According to r²SCAN, La on Al's site next to interstitial H in α-Al2O3 (space group R-3c) (charge -1) (remark: such values missed their lab check, which had only other elements) has an Al 2p binding energy shift relative to defect-free bulk in the initial-state approximation (single atom 2.1 Å from the defect centre) of -0.25 eV, an Al 2p binding energy shift relative to defect-free bulk in the initial-state approximation (single atom 2.5 Å from the defect centre) of -0.34 eV, an initial-state EB(defective) − EB(pristine) for Al 2p, averaged over 2 atoms 2.6 Å from the defect center of -0.43 eV and an Al 2p binding energy shift relative to defect-free bulk in the initial-state approximation (single atom 3.3 Å from the defect centre) of -0.66 eV.